First-principles data

formula & case & functional & remark & result \\
\hline
Zn substituting for Al near the a-Al2O3/a-InGaZn4O7 interface & d = 0.4 Å from interface 1 into a-InGaZn4O7, local coordination 5 × O & HSE & one site in one model; shallow levels aren't counted & stable charge state at the VBM of amorphous InGaZn4O7 0.00 e; equilibrium charge state at EF = EC in a-InGaZn4O7 -1 e \\
clean IrO2(110) slab & etch step CH3F(g) → CH3 (on 1 O) + F (on 1 Ir) (CH3F breaking its C-F bond), cell area 1.20 nm² & RPBE//r2SCAN+rVV10 & not checked against measurements & adsorption energy of the reactant in the initial state, negative when bound -0.24 eV; reaction energy from the separated reactants to the product -1.49 eV \\
O2 on am-HfO2 with a surface OH concentration of 6.7×10¹⁴ cm⁻² & undissociated, 0.84 molecules/nm² & r2SCAN+rVV10 & not checked against measurements; one small patch, and a learned potential made the glass & adsorbate binding energy Eb (more negative = stronger binding) -0.28 eV \\
gas-phase reaction MoH2Cp2 + cyclo[OSiH2OSiH2] → MoH(OSiH2OSiH3)Cp2 & second reactant: a molecular model of a siloxane ring of two Si; surface modeled: silica & PW6B95-D3(BJ)//ωB97X-D3(BJ) & not checked against measurements & activation enthalpy ΔH‡ at 298 K for the singlet pathway from isolated reactants 136.0 kJ/mol \\
single gas-phase pair of neutral B and Na atoms & lowest-energy electronic solution found, vs. two non-interacting atoms & scalar-relativistic PBE0 & not checked against measurements & potential energy of interaction with the atoms 2 Å apart -0.293 eV; potential energy of interaction with the atoms 2.2 Å apart -0.778 eV \\
antiparallel-stacked HfS2 bilayer in the AbC AcB configuration & -4% equibiaxial strain, bottom-up stacking notation, uppercase anions & LDA & not checked against measurements & absolute VBM position (referenced to the vacuum above) -5.884 eV; conduction band minimum relative to the top vacuum level -5.651 eV \\
a-InGaZnO4 (low density, 4.75 g/cc) & O atom (bonded to 1 In, 1 Ga and 1 Zn; 3.22 Å from the defect) at an O vacancy holding two H (charge +2; as one H on metal and a hydroxyl; the missing O was bonded to 2 In and 1 Zn; nearest metals In at 2.0 Å, Zn at 2.5 Å, Zn at 2.8 Å, Zn at 3.7 Å and Ga at 4.0 Å) & r²SCAN & such values missed their lab check; a learned potential made the glass; includes a lasting rearrangement of the glass & C_Q(¹⁷O) 5.86 MHz; EFG asymmetry parameter η 0.31 \\
one Ni atom on a perfect, vacancy-free 1T-TiS2 ML sheet (freestanding) & at the first-order saddle point of the penetration path & r2SCAN+rVV10 & - & distance from the sheet's mid-plane 0.17 angstrom; QB(Ni) 0.08 e; m_Hirshfeld(Ni) 0.00 μB; net magnetic moment (spin) 0 μB; minimum Ni–S distance 2.06 angstrom; minimum Ni–Ti distance 2.28 angstrom \\
amorphous In-Ga oxide (In:Ga = 1:5) & O atom (neighbours Ga at 1.81 Å (which has 3 O), Ga at 1.89 Å (4 O), In at 2.12 Å (6 O); 3.2 Å from the defect) at an O vacancy (charge +1; the missing O was bonded to 3 Ga; nearest metals Ga at 1.8 Å, Ga at 2.2 Å, Ga at 2.4 Å, Ga at 3.4 Å and Ga at 3.5 Å) & HSE06 on r2SCAN geometries & not checked against measurements; a learned potential made the glass; this form is never the stable one in HSE06 & one-third of the trace of the ¹⁷O hyperfine tensor -46.4 MHz; smallest-magnitude ¹⁷O A-tensor principal component -31.7 MHz; principal ¹⁷O hyperfine coupling constant of intermediate magnitude -32.1 MHz; largest-magnitude principal value of the ¹⁷O hyperfine tensor -75.5 MHz \\
Cu(111) (clean surface) & reaction [C2H5O]* + MoO2Cl2 → Cl* + [C2H5O]MoO2Cl at a full inhibitor layer of ethanol (bound by EtOH → C2H5O* + ½ H2; 4.7 per nm²), supercell area of 1.48 nm² & r2SCAN+rVV10 & not checked against measurements; a higher saddle may lie on the way & saddle-point energy relative to the isolated reactants -1.32 eV; activation energy Ea referenced to the adsorbed state 0.71 eV \\
reaction AlH* → Al* + H* on Al-terminated θ-CuAl2(001) & - & rev-vdW-DF2 & this method puts whole depositions too far uphill & ΔrE for separately adsorbed species 0.03 eV \\
SiMe3Cl adsorbed on hydroxylated wurtzite ZnO(10-10), with 3.0 terminal OH, 3.0 bridging OH and 3.0 H2O per nm² & undissociated, 0.75 molecules/nm² & r2SCAN+rVV10 & at best metastable, as a reacted form is lower in r2SCAN+rVV10 & deformation energy of the substrate 0.03 eV; energy cost of distorting the adsorbate from its free geometry to its adsorbed geometry 0.01 eV; interaction energy between the deformed adsorbate and the deformed surface -0.59 eV; ΔEc,nl on adsorption (nonlocal dispersion term) -0.33 eV \\